Computed values

Calculations on the (100) surface of Hf4CP4 [I4/mmm] (4.5 Å film) with PBEsol yield a VBM depth below vacuum of 4.4 eV. With LDA, we obtain for a 2D slab of HfZr2SnS8 [Cm] (2 layers) a VBM depth below vacuum of 6.6 eV. Calculations on the ordered Cd0.8Hg0.2Te(100) surface [Imm2] (4.6 Å film) with PBEsol yield a VBM depth below vacuum of 5.3 eV. Calculations on the orthorhombic lanthanum gallate(001) surface [Pnma] (8.3 Å film) with PBEsol yield a VBM depth below vacuum of 6.0 eV. With PBEsol, we obtain for the (100) surface of LiSr2ReO6 [I4/m] (5.5 Å film) a VBM depth below vacuum of 5.1 eV. With r²SCAN+rVV10, we obtain for a sheet of MnPS3 [C2/m] (2 layers) (remark: not the ground state) a VBM depth below vacuum of 5.7 eV. With HSE06@PBE, we obtain for a (110) film of Y2Si2O7 (about 11 Å thick, with S for the outermost O) a VBM depth below vacuum of 7.5 eV. Calculations on a sheet of LiGaCl4 [C2/m] (2 layers) with PBE+D3(BJ) yield a VBM depth below vacuum of 7.8 eV.